Simulation summary

crystal, symmetry, system, theory, remark, result
amorphous InZnO_x (In/Zn = 1/2), -, "O atom (bonded to 1 In and 3 Zn; 3.77 Å from the defect) at an O vacancy (charge 0; the missing O was bonded to 2 In and 2 Zn; nearest metals In at 1.8 Å, Zn at 1.8 Å, Zn at 2.5 Å, In at 2.7 Å and Zn at 3.1 Å)", LAK on r2SCAN geometries, such values missed their lab check; a learned potential made the glass, quadrupole coupling C_Q of ¹⁷O -1.02 MHz
CH3CHOH* → CH2CHOH* + H* on Pt(111), -, -, r2SCAN+rVV10//rev-vdW-DF2, not checked against measurements, reaction energy (each species adsorbed separately) -0.30 eV
SiHI2 adsorbed on Co/Si-terminated CoSi(100) precovered with 5.1 I per nm², -, 1.17 nm² cell, rev-vdW-DF2, "the layer rearranges into a higher form than its reference, and a lower one may exist; the search may have missed a lower arrangement of the layer", net Bader charge on the adsorbate -0.06 e; work function change on adsorption 0.07 eV; highest harmonic wavenumber of the adsorbate 2045 cm-1
HfZrO4, Pc, "Co on Hf's site, polar orthorhombic phase, Hf and Zr in alternate (001) planes, charge -3, spin 1, about C1 symmetry, nucleus: Zr with 7 O at 1.97 to 2.29 Å, 3.15 Å from the atom with the most spin", PBEsol on HSE06 geometries, hardly checked against measurements for such a metal; the isotropic part lacks core polarization, axial ⁹¹Zr hyperfine coupling b (A∥ = a + 2b) 0.88 MHz